zero-bias MIM junction of FE ZrO2(001) (Pca2_1) with W(110) on both sides, 8 cation planes thick, bcc W strained to fit the film, abrupt single-domain model, polarization counted from cubic fluorite, with 1/2 O added and 1/2 H added for each outermost cation at its top interface, polarized toward the top interface, at the interface that the polarization points toward / r2SCAN+rVV10 (remark: not checked against measurements) / areal density of contacts between zirconium in the film and tungsten in the electrode 27.5 per nm² / shortest Zr(film)–W(electrode) distance 2.86 Å / average contact length d_avg from zirconium in the film to tungsten in the electrode 3.40 Å